DFT results

Q: What does DD-PBE0 on HSE06 geometries give for Ga on Al's site next to Hf on Al's site in wurtzite AlN (space group P63mc) (charge 0, spin 1/2, about C1 symmetry, nucleus: Al with 4 N at 1.87 to 1.90 Å, 5.33 Å from the atom with the most spin)?
A: The ²⁷Al nuclear quadrupole coupling constant (NQCC) is 2.28 MHz and the Voronoi spin population of the atom is 0.008 electrons.